zincblende GaAs (space group F-43m, No. 216), vacancy-Mg pair (VAs–MgGa), in its lowest form at each charge
functional: DD-r2SCAN
remark: the spin is unsure
relaxation volume in charge state -2 with the Fermi level at the valence band maximum: -19.2 Å3
relaxation volume at charge -2, Fermi level at the bottom of the conduction band: -55.7 Å3
min. slope of formation energy vs. (001) biaxial tensile strain across orientational variants of the defect, q = -2, E<sub>F</sub> = VBM: 34 meV/%
maximum dE_f/dε over defect orientations for biaxial tensile strain in the (001) plane, q = -2, E<sub>F</sub> at the VBM: 239 meV/%
strain sensitivity of the defect formation energy under [110] uniaxial tensile stress, signed minimum over orientations (q = -2, Fermi level at VBM): -15 meV/%
strain coefficient of the formation energy (tension positive) for uniaxial loading along [110] with free lateral relaxation, most positive over orientations, charge -2, Fermi level at E<sub>V</sub>: 141 meV/%

4H-SiC, substitutional vanadium on the Si site paired with substitutional Sc on the Si site, in its lowest form at each charge
functional: DD-r2SCAN
remark: not checked against measurements
relaxation volume in charge state 0: 11.5 Å3
strain derivative of the formation energy in charge state 0 under tensile biaxial strain in the (001) plane: -380 meV/%
lowest slope of formation energy vs. tensile strain among defect orientations, uniaxial stress along [100], charge 0: -157 meV/%
strain derivative of the defect formation energy for uniaxial stress along [100] (tensile strain positive), charge state 0, maximum over defect orientations: -142 meV/%

α-Al<sub>2</sub>O<sub>3</sub>, Ge-Ca pair (GeAl–CaAl), in its lowest form at each charge
functional: HSE
remark: not checked against measurements
relaxation volume in charge state +2 with the Fermi level at the valence band maximum: 15.1 Å3
relaxation volume at charge +2, Fermi level at the bottom of the conduction band: 31.5 Å3

monoclinic HfO<sub>2</sub> (space group P2<sub>1</sub>/c, No. 14), Cu-Al pair (Cu<sub>i</sub>–Al<sub>Hf</sub>), in its lowest form at each charge
functional: DD-r2SCAN
remark: not checked against measurements
relaxation volume in charge state 0: 1.1 Å3
strain derivative of the formation energy in charge state 0 under tensile biaxial strain in the (001) plane: 92 meV/%
∂E<sub>form</sub>/∂ε for [100] uniaxial loading with free lateral relaxation, tensile strain positive, charge 0: 14 meV/%

diamond cubic Si (space group Fd-3m), Ga on Si's site next to S on Si's site, in its lowest form at each charge
functional: r²SCAN
relaxation volume in charge state 0: 1.6 Å3
strain derivative of the formation energy in charge state 0 under tensile biaxial strain in the (001) plane: -13 meV/%
lowest slope of formation energy vs. tensile strain among defect orientations, uniaxial stress along [110], charge 0: -18 meV/%
strain derivative of the defect formation energy for uniaxial stress along [110] (tensile strain positive), charge state 0, maximum over defect orientations: 6 meV/%

rutile SnO<sub>2</sub>, In-In pair (InSn–InSn), in its lowest form at each charge
functional: HSE
remark: the pair may not be bound; not checked against measurements
relaxation volume in charge state -2 with the Fermi level at the valence band maximum: 10.2 Å3
relaxation volume at charge -2, Fermi level at the bottom of the conduction band: -7.4 Å3
strain derivative of the defect formation energy, dE_f/dε, for biaxial tension in the (001) plane, q = -2, E<sub>F</sub> at the VBM: -149 meV/%
strain derivative of the defect formation energy under uniaxial tension along [100], charge state -2, Fermi level at the VBM: -31 meV/%

α-GaN, Fe-Be pair (FeGa–BeGa), in its lowest form at each charge
functional: HSE
remark: not checked against measurements
relaxation volume in charge state 0: -4.0 Å3
strain derivative of the formation energy in charge state 0 under tensile biaxial strain in the (001) plane: 46 meV/%
lowest slope of formation energy vs. tensile strain among defect orientations, uniaxial stress along [100], charge 0: 5 meV/%
strain derivative of the defect formation energy for uniaxial stress along [100] (tensile strain positive), charge state 0, maximum over defect orientations: 37 meV/%

monoclinic ZrO<sub>2</sub> (space group P2<sub>1</sub>/c, No. 14), N-Ge pair (NO–GeZr), in its lowest form at each charge
functional: r²SCAN
remark: not checked against measurements
relaxation volume in charge state -1 with the Fermi level at the valence band maximum: 2.7 Å3
relaxation volume at charge -1, Fermi level at the bottom of the conduction band: 2.6 Å3
strain derivative of the defect formation energy, dE_f/dε, for biaxial tension in the (001) plane, q = -1, E<sub>F</sub> at the VBM: 36 meV/%
strain derivative of the defect formation energy under uniaxial tension along [100], charge state -1, Fermi level at the VBM: -82 meV/%

zincblende GaP (space group F-43m, No. 216), vacancy-Te pair (VGa–TeP), in its lowest form at each charge
functional: r²SCAN
remark: not checked against measurements
relaxation volume in charge state -1 with the Fermi level at the valence band maximum: 0.8 Å3
relaxation volume at charge -1, Fermi level at the bottom of the conduction band: 3.9 Å3
min. slope of formation energy vs. (001) biaxial tensile strain across orientational variants of the defect, q = -1, E<sub>F</sub> = VBM: -14 meV/%
maximum dE_f/dε over defect orientations for biaxial tensile strain in the (001) plane, q = -1, E<sub>F</sub> at the VBM: -1 meV/%
strain sensitivity of the defect formation energy under [110] uniaxial tensile stress, signed minimum over orientations (q = -1, Fermi level at VBM): -35 meV/%
strain coefficient of the formation energy (tension positive) for uniaxial loading along [110] with free lateral relaxation, most positive over orientations, charge -1, Fermi level at E<sub>V</sub>: 21 meV/%

alpha-quartz SiO<sub>2</sub> (space group P3<sub>2</sub>21, No. 154), substitutional Au on the Si site (AuSi), in its lowest form at each charge
functional: DD-r2SCAN
remark: depends on the cell's size; not checked against measurements
relaxation volume in charge state 0: 30.9 Å3

beta-Ga2O3 (space group C2/m), Be on Ga's site next to Ge on Ga's site, in its lowest form at each charge
functional: DD-r2SCAN
remark: not checked against measurements
relaxation volume in charge state +1 with the Fermi level at the valence band maximum: -7.3 Å3
relaxation volume at charge +1, Fermi level at the bottom of the conduction band: -0.1 Å3

rutile GeO<sub>2</sub>, Si-Ga pair (SiGe–GaGe), in its lowest form at each charge
functional: HSEsol
remark: not checked against measurements
relaxation volume in charge state -1 with the Fermi level at the valence band maximum: -1.6 Å3
relaxation volume at charge -1, Fermi level at the bottom of the conduction band: -9.9 Å3
strain derivative of the defect formation energy, dE_f/dε, for biaxial tension in the (001) plane, q = -1, E<sub>F</sub> at the VBM: 21 meV/%
strain derivative of the defect formation energy under uniaxial tension along [100], charge state -1, Fermi level at the VBM: 5 meV/%

wurtzite AlN (space group P6<sub>3</sub>mc, No. 186), Ca-C pair (CaAl–CN), in its lowest form at each charge
functional: HSE
remark: not checked against measurements
relaxation volume in charge state -1 with the Fermi level at the valence band maximum: 15.9 Å3
relaxation volume at charge -1, Fermi level at the bottom of the conduction band: 8.9 Å3
strain derivative of the defect formation energy, dE_f/dε, for biaxial tension in the (001) plane, q = -1, E<sub>F</sub> at the VBM: -515 meV/%
strain derivative of the defect formation energy under uniaxial tension along [100], charge state -1, Fermi level at the VBM: -183 meV/%

bixbyite Sc<sub>2</sub>O<sub>3</sub>, H-Zr pair (H<sub>i</sub>–Zr<sub>Sc</sub>), in its lowest form at each charge
functional: HSE
remark: not checked against measurements
relaxation volume in charge state 0: 3.9 Å3
lower bound over defect orientations of the formation energy change per unit tensile biaxial strain in the (001) plane, defect charge 0: -57 meV/%
maximum dE_f/dε over defect orientations for biaxial tensile strain in the (001) plane, charge state 0: -45 meV/%
lowest slope of formation energy vs. tensile strain among defect orientations, uniaxial stress along [110], charge 0: -39 meV/%
strain derivative of the defect formation energy for uniaxial stress along [110] (tensile strain positive), charge state 0, maximum over defect orientations: -5 meV/%